DFT results

r²SCAN+rVV10 with HSE06 band edges predicts that ZnSe (110) on LaSF (001), fit 2 has a valence offset (film less substrate) of 1.20 eV and a conduction offset (film less substrate) of 1.19 eV.

r²SCAN+rVV10 with HSE06 band edges predicts that cubic CdSe (110) on HgI2 (001), fit 2 has a valence offset (film less substrate) of 0.158 eV and a conduction offset (film less substrate) of -0.221 eV.

r²SCAN+rVV10 predicts that BeTe (110)/CuInS2 (110) has a work of separation of 1.33 J/m², a shortest distance across of 2.07 Å and an interface dipole of -0.0120 eV.

r²SCAN+rVV10 with HSE06 band edges gives monolayer In2Se3-oct stacked on monolayer InSe (remark: this method failed a lab check: barrier for holes) a hole barrier from the lower sheet into the upper of 0.330 eV.

r²SCAN+rVV10 gives NiO (100)/Pb2ZrTiO6 (110) [perovskite (100)] a work of separation of 2.30 J/m², a shortest distance across of 2.10 Å and an interface dipole of 0.582 eV.

r²SCAN+rVV10 predicts that Ni2Si (101)/Li3As (0001) has a shortest distance across of 2.31 Å and an interface dipole of 2.69 eV.

r²SCAN+rVV10 with HSE06 band edges predicts that Pnma CaSnO3(100) on Pnma GdScO3(100) (remark: 4f levels left out) has a valence offset (film less substrate) of -0.572 eV and a conduction offset (film less substrate) of -2.65 eV.

r²SCAN+rVV10 predicts that TaN (10-11) (P-62m)/Li2Te (111) (remark: this method failed a lab check: work of separation) has a work of separation of 0.906 J/m².

r²SCAN+rVV10 predicts that InP (110)/SrIn2P2 (10-10) has a work of separation of 0.824 J/m², a shortest distance across of 2.55 Å and an interface dipole of 1.02 eV.

r²SCAN+rVV10 with HSE06 band edges gives P42/nmc HfO2(001) on Pca21 ZrO2(100) a valence offset (film less substrate) of -0.0971 eV and a conduction offset (film less substrate) of 0.706 eV.

r²SCAN+rVV10 with HSE06 band edges gives CdCl2 (0001) on WSe2 (0001) a valence offset (film less substrate) of -3.70 eV and a conduction offset (film less substrate) of -0.250 eV.

r2SCAN predicts that HfTa3Ti2 [P3m1] has a largest atomic moment of 1.09 μB, a magnetisation of 0.00 T, a size of the spin polarisation at Fermi level of 0.00 % and a lead of parallel spins over the best other order of -22 meV per magnetic atom.

r²SCAN+rVV10 gives Fe (100)/K2Te (111), fit 2 (remark: this method failed a lab check: work of separation) a work of separation of 0.431 J/m².

r²SCAN+rVV10 with HSE06 band edges predicts that the Al (111)/BaSnF6 (11-20) interface (remark: this method failed a lab check: a barrier's change between two metals on one substrate) has an electron barrier of 0.340 eV and a hole barrier of 7.41 eV.

r²SCAN+rVV10 predicts that trigonal SiO2 (10-10)/GeSb2Te4 (0001) has a shortest distance across of 1.97 Å.

r²SCAN+rVV10 predicts that AgCl (100)/BaWO4 (001) has a work of separation of 0.726 J/m², a shortest distance across of 2.34 Å and an interface dipole of 0.324 eV.

r²SCAN+rVV10 with HSE06 band edges predicts that Fm-3m CdF2(111) on C2/c ZrMo2O8(20-1) has a valence offset (film less substrate) of -1.16 eV and a conduction offset (film less substrate) of -0.260 eV.

r²SCAN+rVV10 with HSE06 band edges gives I-42m Ag2ZnSnS4(001) on Pm-3m LaAlO3(100) a valence offset (film less substrate) of 1.45 eV and a conduction offset (film less substrate) of -2.09 eV.

r2SCAN predicts that the (11-20) surface of Zr8Te [P-6m2] has a surface energy of 1.36 J/m2.

HSE06 predicts that LiCuS [P63/mmc] has a calculated least direct gap of 2.07 eV.

r²SCAN+rVV10 with HSE06 band edges gives the CuAl2 (110)/CaS (100) interface (remark: this method failed a lab check: a barrier's change between two metals on one substrate) an electron barrier of 0.839 eV and a hole barrier of 2.56 eV.

r²SCAN+rVV10 with HSE06 band edges predicts that KF (100) on BeSe (100), fit 2 has a valence offset (film less substrate) of -5.27 eV and a conduction offset (film less substrate) of -0.207 eV.

r²SCAN+rVV10 with HSE06 band edges predicts that the TiRu (110)/LiO (11-20) interface (remark: this method failed a lab check: a barrier's change between two metals on one substrate) has an electron barrier of 1.32 eV and a hole barrier of 3.04 eV.

r²SCAN+rVV10 with HSE06 band edges predicts that P41212 SiO2(100) on F-43m SiGe(110) has a valence offset (film less substrate) of -4.04 eV and a conduction offset (film less substrate) of 2.51 eV.

r2SCAN predicts that the (11-21) face of Cr5S6Zn [P-31m] has a surface energy of 0.56 J/m2.

r2SCAN gives Hf3P [Cmcm] a density of 12.30 g/cm³, a cohesive energy of 6.47 eV/atom and a states at Fermi level of 0.527 per eV per atom.

r²SCAN+rVV10 gives Si3Ge (112) [diamond structure (110)]/InBr (110) a work of separation of 1.03 J/m², a shortest distance across of 2.32 Å and an interface dipole of -0.0677 eV.

G0W0 with spin-orbit coupling gives Ba(BF4)2 [P-4n2] a calculated band gap of 13.34 eV.

r2SCAN gives the (110) surface of Hf2Ta4N3 [P42/mnm] a surface energy of 2.51 J/m2.

r²SCAN+rVV10 gives CaCO3 (0001)/SrAu2O4 (110) a work of separation of 1.37 J/m², a shortest distance across of 2.09 Å and an interface dipole of -1.45 eV.

HSE06 with spin–orbit coupling gives the MgSe–InxAl1−xP (x = 0.4375) heterointerface, (110) orientation, at the in-plane lattice constant of In0.3125Ga0.6875As (remark: this method failed a lab check: barrier for electrons) an electron barrier from the first layer into the second of -0.201 eV.

r²SCAN+rVV10 predicts that In (101)/TiO2 (110) (P42/mnm) has a shortest distance across of 2.28 Å and an interface dipole of -1.18 eV.